Computed values

## silanol-terminated SiO2 (α-cristobalite, (101) face) with 4.9 single ≡Si–OH sites per nm², O atom (in C6H20HfLaN3O2; bonded to 2 H and La; donating an H bond to O) of the adsorbed product of the step La-O-H* + Hf(NMe2)4 → La-O-Hf(NMe2)3* + HNMe2 (earlier: LaCp3 binds at O-H and loses Cp as CpH, then H2O replaces the grafted group's Cp with OH, releasing CpH (twice)), adsorbed at a surface density of 0.61 × 10¹⁴ per cm²
r2SCAN+rVV10 results
remark: the product may have lower forms
smallest bonded O–H distance: 0.96 Å
largest bond length d(O–H): 0.99 Å
interatomic distance between bonded O and La atoms: 2.65 Å
H-to-acceptor separation in the H bond donated to oxygen: 1.72 Å
z − z(top heavy atom of the adsorbate-free surface): 2.2 Å

## hydroxylated (0001) slab of wurtzite ZnO (bridging OH: 5.6 nm⁻²), surface O atom (bonded to 2 H and Zn; donating 2 H bonds to O; 0.6 Å above the adsorbate-free surface's top heavy atom) beside reacted BCl3 (split into BCl (on O) and 2 × Cl (on Zn)), adsorbed at a surface density of 0.92 × 10¹⁴ per cm²
r2SCAN+rVV10 results
remark: the slab has an unscreened polarization field; other products may be lower
smallest bonded O–H distance: 0.98 Å
largest bond length d(O–H): 0.99 Å
interatomic distance between bonded O and Zn atoms: 2.05 Å
shortest donated H-bond distance d(H···O): 1.74 Å

## non-crystalline HfO2 carrying 6.7 OH per nm² of surface, surface O atom (bonded to 2 H and Hf; donating an H bond to Cl, donating an H bond to O; 0.1 Å below the adsorbate-free surface's top heavy atom) beside reacted Si2Cl6 (split into Cl5Si2 (on O) and Cl (with no bond to the surface)), adsorbed at a surface density of 0.84 × 10¹⁴ per cm²
r2SCAN+rVV10 results
remark: one small patch, and a learned potential made the glass; other products may be lower
smallest bonded O–H distance: 0.99 Å
largest bond length d(O–H): 1.00 Å
interatomic distance between bonded O and Hf atoms: 2.24 Å
H-to-acceptor separation in the H bond donated to oxygen: 1.68 Å
H-to-acceptor separation in the H bond donated to chlorine: 2.21 Å

## hydroxylated α-Al2O3(0001), with 15.3 bridging OH per nm², surface O atom (bonded to 2 H and 2 Al; donating 3 H bonds to O; level with the adsorbate-free surface's top heavy atom) beside reacted hexafluoroacetylacetone (enol) (split into C5HF6O2 (with no bond to the surface) and H (on O)), coverage 0.73 per nm²
r2SCAN+rVV10 results
remark: other products may be lower
smallest bonded O–H distance: 1.00 Å
largest bond length d(O–H): 1.02 Å
smallest bonded O–Al distance: 1.91 Å
largest bond length d(O–Al): 2.13 Å
shortest donated H-bond distance d(H···O): 1.56 Å

## GaN(0001), with OH on three in four of the top Ga atoms and H2O on the rest, surface O atom (bonded to 2 H and Ga; donating 2 H bonds to O; level with the surface's top heavy atom; one of 3 alike)
r2SCAN+rVV10 results
remark: the slab has an unscreened polarization field; the surface is metastable, as it has a lower form
smallest bonded O–H distance: 1.01 Å
largest bond length d(O–H): 1.02 Å
interatomic distance between bonded O and Ga atoms: 1.94 Å
shortest donated H-bond distance d(H···O): 1.66 Å